Compound & Symmetry & Case & Theory & Result & experimental value \\
\hline
BN & F-43m & - & DFT (r2SCAN) & ρ 3.505 g/cm3; nearest-neighbor distance averaged over all atoms 1.563 Å; unit-cell parameter a 3.610 Å; average nearest-neighbor distance at the 4-coordinate N site 1.563 Å & density 3.48 g/cm³ (cubic, theoretical full density), a = 3.615 Å (cubic (fcc)) \\
bcc Fe & - & uniaxial [001] strain of -3.6% & DFT (PBEsol) & ρ 8.674 g/cm3; nearest-neighbor distance averaged over all atoms 2.405 Å; minimum distance from Fe to its nearest neighbors 2.405 Å; first-shell Fe bond distance (max.) 2.405 Å; average lateral strain 1.233 % & unstrained Fe (α, Im-3m): density 7.87 g/cm³ \\
monoclinic ordered Cd0.4Mg0.6Se0.4Te0.6 & Cm & - & DFT (r2SCAN) & ρ 4.436 g/cm3; nearest-neighbor distance averaged over all atoms 2.664 Å; unit-cell parameter a 14.82 Å; b 4.472 Å; cell length c 10.92 Å; β (conventional cell) 119.8 ° & - \\
orthorhombic Ta2CN & Pmma & - & DFT (PBE) & ρ 14.52 g/cm3; nearest-neighbor distance averaged over all atoms 2.188 Å; unit-cell parameter a 6.300 Å; b 3.148 Å; cell length c 8.944 Å & - \\